DFT results

Within PET-MAD-S 1.6+D3(BJ) (machine-learned potential), a (110)-oriented surface of NbP (space group No. 109) (5.9 Å film) is found to have a surface formation energy of 2.59 J m⁻². Within SevenNet-0+D3(BJ) (machine-learned potential), the (010) surface of Nb2O5 (space group Pmmn) (12.9 Å film) is found to have a surface formation energy of 0.83 J m⁻². Within PET-MAD-S 1.6 (machine-learned potential), a (11-20)-oriented surface of Ti2Pt2GeSi (space group No. 160) (6.2 Å film) is found to have a surface formation energy of 2.10 J m⁻². A (001)-oriented surface of CrFe2 (space group No. 69) (11.8 Å film) was studied in GGA-PBEsol (remark: not the ground state), where its surface formation energy equals 2.94 J m⁻². Within r²SCAN, a (010)-oriented surface of ZrPtSi2 (space group No. 26) (6.9 Å film) (remark: doubtful: it includes the strain energy of another functional's geometry) is found to have a surface formation energy of 2.42 J m⁻². Within DFT-LDA, a (111)-oriented surface of Pd (space group No. 225) (15.7 Å film) (remark: doubtful: it includes the strain energy of another functional's geometry) is found to have a surface formation energy of 1.88 J m⁻². In the lab, Pd (fcc, Fm-3m) shows a mean surface energy of 2.1 J/m². Within WC, the (10-10) surface of MnNiTe2 (space group P-3m1) (3.5 Å film) (remark: doubtful: it includes the strain energy of another functional's geometry) is found to have a surface formation energy of 0.71 J m⁻². Within CHGNet 0.3.0 (machine-learned potential), a (10-10)-oriented surface of HfN (space group No. 194) (10.8 Å film) is found to have a surface formation energy of 1.03 J m⁻².